First-principles data

formula  space group  system  method  magnetic moment magnitude averaged over atoms [μ_B]  maximum magnitude of the on-site magnetic moment [μ_B]
cubic cobalt monosilicide (CoSi)  P213  oxygen atoms inserted at random interstitial positions, 6.2 defects per 100 lattice sites, initialized ferromagnetically  LDA on PBEsol geometries  0.00  0.25